{"formula": "tetragonal BaTiO3(110)/monoclinic La2Si2O7(011)", "xc": "r2SCAN+rVV10", "work of separation [J/m²]": 1.09, "shortest distance across [Å]": 2.31, "interface dipole [eV]": 1.68}
{"formula": "film of Ir(001) on bixbyite-structured Sc2O3(110)", "xc": "r2SCAN+rVV10", "remark": "this method failed a lab check: a work of adhesion's change between two substrates", "work of separation [J/m²]": 1.73, "work of adhesion (at most twice the metal's surface energy) [J/m²]": 1.73, "contact angle [degrees]": 121}